First-principles data

- α-cristobalite SiO2(101) with 4.9 single silanols per nm², band of the bend of OH bonded to Hf (the lower in wavenumber of 2 such; one mode per cell) at the reacting site after the step O-Hf(NEtMe)(OH)2* + H2O → O-Hf(OH)3* + HNEtMe (earlier: Hf(NEtMe)4 binds at O-H and loses NEtMe as HNEtMe, then H2O replaces the grafted group's NEtMe with OH, releasing HNEtMe (twice)), 1.6 nm² cell: rev-vdW-DF2 (remark: not checked against measurements; the product may have lower forms; less sure, as it couples to atoms that were held) out-of-plane IR intensity per cell 0.4 km/mol